## a-Ga-Zn-O (cation ratio Ga:Zn = 5:1), O atom (bonded to 3 Ga; 3.08 Å from the defect) at interstitial H (charge -1; as a hydroxyl; nearest metals Ga at 2.4 Å, Ga at 2.4 Å, Zn at 2.9 Å, Ga at 2.9 Å and Ga at 3.3 Å)
DFT-r2SCAN results
remark: such values missed their lab check; a learned potential made the glass; metals trap two of the electrons, and in HSE06 such forms are almost never as stable as charge +1
¹⁷O QCC (C_Q): 5.60 MHz
quadrupolar asymmetry parameter ηQ: 0.16

## amorphous In-Ga oxide (In:Ga = 2:1), O atom (bonded to 3 In; 3.09 Å from the defect) at an O vacancy (charge 0; the missing O was bonded to 1 In and 2 Ga; nearest metals Ga at 2.0 Å, In at 2.1 Å, Ga at 2.3 Å, In at 2.4 Å and In at 3.2 Å)
DFT-r2SCAN results
remark: such values missed their lab check; a learned potential made the glass
¹⁷O QCC (C_Q): 4.30 MHz
quadrupolar asymmetry parameter ηQ: 0.78

## amorphous mixed oxide of indium, gallium and zinc in the atomic proportions 5:1:3, O atom (bonded to 1 In and 2 Ga at 1.84 to 2.16 Å), pristine structure from quench run 1
LAK on r2SCAN geometries results
remark: such values missed their lab check; a learned potential made the glass
¹⁷O QCC (C_Q): 5.00 MHz

## amorphous mixed oxide of indium, gallium and zinc in the atomic proportions 3:2:1, O atom (bonded to 1 In, 1 Ga and 1 Zn; 2.43 Å from the defect) at an O vacancy holding one H (charge +1; as H on metal; the missing O was bonded to 2 In and 1 Zn; nearest metals In at 1.9 Å, Zn at 2.3 Å, In at 2.6 Å, Ga at 2.9 Å and Ga at 3.3 Å)
DFT-r2SCAN results
remark: such values missed their lab check; a learned potential made the glass; includes a lasting rearrangement of the glass
¹⁷O QCC (C_Q): 5.67 MHz
quadrupolar asymmetry parameter ηQ: 0.22

## non-crystalline In2O3, O atom (bonded to 3 In; to 4 In without the defect; 1.65 Å from the defect) at an O vacancy (charge +2; the missing O was bonded to 4 In; nearest metals In at 1.9 Å, In at 2.3 Å, In at 2.6 Å, In at 2.8 Å and In at 3.0 Å)
DFT-r2SCAN results
remark: such values missed their lab check; a learned potential made the glass
¹⁷O QCC (C_Q): 3.35 MHz
quadrupolar asymmetry parameter ηQ: 0.62

## amorphous mixed oxide of indium, gallium and zinc in the atomic proportions 5:1:6, O atom (bonded to 2 In and 1 Zn; 2.89 Å from the defect) at an O vacancy holding one H (charge +1; as H on metal; the missing O was bonded to 3 In; nearest metals In at 2.1 Å, In at 2.3 Å, In at 2.6 Å, In at 2.9 Å and In at 3.3 Å)
HSE06 on r2SCAN geometries results
remark: such values missed their lab check; a learned potential made the glass
¹⁷O QCC (C_Q): 5.09 MHz

## amorphous mixed oxide of indium, gallium and zinc in the atomic proportions 1:3:2, O atom (bonded to 3 Ga; to 3 Ga and 1 Zn without the defect; 3.66 Å from the defect) at an O vacancy (charge +2; the missing O was bonded to 3 Ga; nearest metals Ga at 1.7 Å, Ga at 1.9 Å, Zn at 3.1 Å, Zn at 3.3 Å and Ga at 3.4 Å)
HSE06 on r2SCAN geometries results
remark: such values missed their lab check; a learned potential made the glass; includes a lasting rearrangement of the glass
¹⁷O QCC (C_Q): 3.92 MHz

## amorphous In-Zn oxide (In:Zn = 1:2), O atom (bonded to 2 In and 3 Zn; 3.41 Å from the defect) at interstitial H (charge -1; as a hydroxyl; nearest metals Zn at 2.5 Å, Zn at 2.5 Å, Zn at 2.6 Å, Zn at 2.6 Å and In at 2.7 Å)
HSE06 on r2SCAN geometries results
remark: such values missed their lab check; a learned potential made the glass; it may ionize in a larger cell; metals trap two of the electrons, and in HSE06 such forms are almost never as stable as charge +1
¹⁷O QCC (C_Q): 3.04 MHz